Calculated properties

vdW-DF2 gives a (010) slab of LaRuSi$_2$ (P2$_1$/m, monoclinic) (slab thickness = 6.1 Å) a workfunction of 3.98 eV.
r2SCAN meta-GGA gives a substitutional Ta impurity at the Zr site (site 1 of 2) in HfMoN$_3$Zr (P-6m2, hexagonal) (1 of 8 replaced) a ΔE$_{sub}$ of 1.05 eV.
PBEsol+D3(BJ) predicts that Cd$_3$SSe$_3$TeZn$_2$ (Cm, monoclinic) has a m$_h$* (harmonic average over directions) of 0.499 m₀.
HSE06 hybrid DFT gives a substitutional Ba impurity at the Y site (site 2 of 2) in CaO$_6$Y$_2$Zr (R3, rhombohedral) (1 of 8 replaced) a computed largest energy gap near the Fermi level of 5.646 eV, a computed ε(lowest unoccupied) − ε(highest occupied) of 0.210 eV, a total magnetic moment per cell of 1 μ_B and a maximum local spin moment of 0.199 μ_B.
HSEsol predicts that a 2D sheet of PdPt$_3$Se$_8$ has an EA of 4.64 eV.
HSE12s predicts that a (100) slab of BiTe$_3$Y$_4$ (I4/mmm, tetragonal) (slab thickness = 6.1 Å) (remark: doubtful: it includes the strain energy of another functional's geometry) has a surface energy per unit area of 0.34 J m⁻².
r2SCAN-L predicts that P substituting for N in V3Ga2N (P4132) (1 in 4) has a DOS near E$_F$ (about ±0.4 eV) of 0.659 states/eV per atom.
WC gives a neutral V vacancy (next to 4 Al and 10 V) in V3Al (Cmmm) (36-atom cell, Al-rich) (remark: doubtful: it includes the strain energy of another functional's geometry) a defect formation energy of 2.34 eV.